Formula; Symmetry; System; Functional; Remark; Result
A-La2O3; -; Co incorporated on the La sublattice, spin magnetic moments of 3 and 2 μB in charge states -1 and -2, respectively, metastable in charge state -2; hybrid DFT (HSE06); it has rearranged away from the named sites; "mass-weighted lattice relaxation ΔQ between the -1 and -2 charge states 6.98 amu^½ Å; maximum displacement of any atom between the q = -1 and q = -2 geometries 0.78 Å"
monoclinic HfO2; P2_1/c, No. 14; interstitial W atom, total spin moment of 1 μB in the -1 charge state and 0 μB in the -2 charge state; DFT (r2SCAN); -; "mass-weighted lattice relaxation ΔQ between the -1 and -2 charge states 5.82 amu^½ Å; maximum displacement of any atom between the q = -1 and q = -2 geometries 0.31 Å"
2H-WS2; P63/mmc; interstitial H, net spin 1 μB at charge 0 and 0 μB at charge -1; HISS; -; "mass-weighted lattice relaxation ΔQ between the 0 and -1 charge states 1.56 amu^½ Å; maximum displacement of any atom between the q = 0 and q = -1 geometries 0.21 Å"
anatase TiO2; I4_1/amd, No. 141; Ti monovacancy, spin magnetic moments of 0 and 1 μB in charge states -2 and -3, respectively, metastable in charge state -2; DFT (r2SCAN); one charge is never the lowest (negative U); "mass-weighted lattice relaxation ΔQ between the -2 and -3 charge states 5.11 amu^½ Å; maximum displacement of any atom between the q = -2 and q = -3 geometries 0.99 Å"
monoclinic ZrO2; -; Mn incorporated on the Zr sublattice, total spin moment of 3 μB in the 0 charge state and 4 μB in the -1 charge state; DFT (r2SCAN); -; "mass-weighted lattice relaxation ΔQ between the 0 and -1 charge states 2.20 amu^½ Å; maximum displacement of any atom between the q = 0 and q = -1 geometries 0.23 Å"
cubic diamond (C); -; single vacancy neighboring a substitutional Si impurity, total spin moment of 1 μB in the +1 charge state and 2 μB in the 0 charge state; DFT (r2SCAN); one charge would lose its carrier to a band; "mass-weighted lattice relaxation ΔQ between the +1 and 0 charge states 0.13 amu^½ Å; maximum displacement of any atom between the q = +1 and q = 0 geometries 0.01 Å"
O vacancy near the interface in HfO2/SiO2/Si(110); -; in a-SiO2, 1.2 Å from the Si(110)/SiO2 interface (top Si face, interface 1), site bonded to 2 Si; hybrid DFT (HSE06); "one site in one model; one charge is only metastable; the defect moves or rebonds away from this site; not converged with the cell's size; this method missed its lab check; includes rebonding"; 1D configuration coordinate offset ΔQ, charge states +1/0 20.9 amu^½ Å
Ga vacancy near the SiO2/GaN(1-100) interface; -; 0.6 Å deep in GaN from interface 2, site coordinated by 3 N and 1 O; hybrid DFT (HSE06); "one site in one model; includes a wider rearrangement of the stack; the carrier is trapped on other atoms nearby; not converged with the cell's size; this method missed its lab check; includes rebonding"; 1D configuration coordinate offset ΔQ, charge states +3/+1 17.4 amu^½ Å
ZnO; -; O monovacancy neighboring Na incorporated on the Zn sublattice, total spin moment of 0 μB in the +1 charge state and 1 μB in the 0 charge state; DFT (r2SCAN); "one charge is never the lowest (negative U); one charge would lose its carrier to a band"; "mass-weighted lattice relaxation ΔQ between the +1 and 0 charge states 6.70 amu^½ Å; maximum displacement of any atom between the q = +1 and q = 0 geometries 0.46 Å"
As-vacancy defect near the interface of pseudomorphically strained In0.5Al0.5As on In0.5Ga0.5As(001); -; 6.6 Å deep in In0.5Ga0.5As from interface 1, site coordinated by 2 Ga and 2 In; hybrid DFT (HSE06); "one site in one model; one charge is only metastable; not converged with the cell's size; this method missed its lab check; includes rebonding"; 1D configuration coordinate offset ΔQ, charge states +1/-1 12.0 amu^½ Å
GaN; -; Ge incorporated on the Ga sublattice neighboring F incorporated on the N sublattice, total spin moment of 0 μB in the +3 charge state and 1 μB in the +2 charge state; HISS; "one charge is never the lowest (negative U); the pair isn't bound at some charges"; "mass-weighted lattice relaxation ΔQ between the +3 and +2 charge states 4.10 amu^½ Å; maximum displacement of any atom between the q = +3 and q = +2 geometries 0.82 Å"
sapphire (Al2O3); -; Ta incorporated on the Al sublattice, total spin moment of 1 μB in the +1 charge state and 2 μB in the 0 charge state; DFT (r2SCAN); -; "mass-weighted lattice relaxation ΔQ between the +1 and 0 charge states 1.24 amu^½ Å; maximum displacement of any atom between the q = +1 and q = 0 geometries 0.11 Å"
β-Si3N4; -; interstitial H atom neighboring a Si monovacancy, total spin moment of 1 μB in the 0 charge state and 0 μB in the -1 charge state; HISS; -; "mass-weighted lattice relaxation ΔQ between the 0 and -1 charge states 1.03 amu^½ Å; maximum displacement of any atom between the q = 0 and q = -1 geometries 0.11 Å"
tetragonal TiSrO3; -; Ti monovacancy, spin magnetic moments of 1 and 0 μB in charge states -1 and -2, respectively, metastable in charge state -2; hybrid DFT (HSE06); "one charge is never the lowest (negative U); depends on the cell's size; may include a distortion of the host itself"; "mass-weighted lattice relaxation ΔQ between the -1 and -2 charge states 3.04 amu^½ Å; maximum displacement of any atom between the q = -1 and q = -2 geometries 0.28 Å"
ZrSiO4; I4_1/amd, No. 141; interstitial H atom, spin magnetic moments of 1 and 0 μB in charge states 0 and -1, respectively, metastable in charge state 0; HISS; one charge is never the lowest (negative U); "mass-weighted lattice relaxation ΔQ between the 0 and -1 charge states 2.77 amu^½ Å; maximum displacement of any atom between the q = 0 and q = -1 geometries 0.73 Å"
AlAs; -; Al monovacancy, total spin moment of 3 μB in the 0 charge state and 2 μB in the -1 charge state; DD-r²SCAN; the spin is unsure; "mass-weighted lattice relaxation ΔQ between the 0 and -1 charge states 3.69 amu^½ Å; maximum displacement of any atom between the q = 0 and q = -1 geometries 0.21 Å"
ZrHfO4; Pc, No. 7; O monovacancy neighboring Si incorporated on the Hf sublattice, O site, CN = 2 Hf + 2 Zr, ⟨d⟩ = 2.19 Å, M = 1 μB (q = +1) and 0 μB (q = 0), metastable geometry for q = 0; HISS; one charge is never the lowest (negative U); "mass-weighted lattice relaxation ΔQ between the +1 and 0 charge states 2.30 amu^½ Å; maximum displacement of any atom between the q = +1 and q = 0 geometries 0.11 Å"
diamond cubic Si; Fd-3m; Au on Si's site next to B on Si's site, net spin 2 μB at charge 0 and 3 μB at charge -1; DFT (r2SCAN); "the spin is unsure; the pair isn't bound at some charges"; "mass-weighted lattice relaxation ΔQ between the 0 and -1 charge states 1.08 amu^½ Å; maximum displacement of any atom between the q = 0 and q = -1 geometries 0.06 Å"
O interstitial near the amorphous La2O3/amorphous SiO2 interface; -; charge-dependent bonding (+2: 4 La + 1 O, -2: 4 La), 3.2 Å within a-La2O3 from interface 1; hybrid DFT (HSE06); "one site in one model; includes a wider rearrangement of the stack; the defect moves or rebonds away from this site; not converged with the cell's size; its depth differs with its charge; this method missed its lab check; includes rebonding"; 1D configuration coordinate offset ΔQ, charge states +2/-2 26.0 amu^½ Å
rhombohedral AlLaO3; R-3c, No. 167; N incorporated on the O sublattice, total spin moment of 1 μB in the +4 charge state and 0 μB in the +3 charge state; HISS; it has rearranged away from the named sites; "mass-weighted lattice relaxation ΔQ between the +4 and +3 charge states 2.95 amu^½ Å; maximum displacement of any atom between the q = +4 and q = +3 geometries 0.26 Å"
MgO; -; N incorporated on the O sublattice, total spin moment of 1 μB in the 0 charge state and 0 μB in the -1 charge state; HISS; -; "mass-weighted lattice relaxation ΔQ between the 0 and -1 charge states 1.38 amu^½ Å; maximum displacement of any atom between the q = 0 and q = -1 geometries 0.10 Å"
V_O near the Si4O5N2/Si(001) interface; -; a-Si4O5N2 side, 4.8 Å from interface 2, site with 2 Si nearest neighbors; hybrid DFT (HSE06); "one site in one model; a metastable level; the carrier is trapped on other atoms nearby; its rebonding leaves an atom further out short of a bond; not converged with the cell's size; this method missed its lab check"; 1D configuration coordinate offset ΔQ, charge states +2/+1 2.6 amu^½ Å
alpha-quartz SiO2; P3_221, No. 154; O monovacancy neighboring Ge incorporated on the Si sublattice, total spin moment of 0 μB in the 0 charge state and 1 μB in the -1 charge state; DFT (r2SCAN); the same atoms are lower as another defect; "mass-weighted lattice relaxation ΔQ between the 0 and -1 charge states 5.92 amu^½ Å; maximum displacement of any atom between the q = 0 and q = -1 geometries 0.50 Å"
ceria (CeO2); -; Sc incorporated on the Ce sublattice, total spin moment of 2 μB in the +1 charge state and 1 μB in the 0 charge state; DFT (r2SCAN); the same atoms are lower as another defect; "mass-weighted lattice relaxation ΔQ between the +1 and 0 charge states 2.88 amu^½ Å; maximum displacement of any atom between the q = +1 and q = 0 geometries 0.32 Å"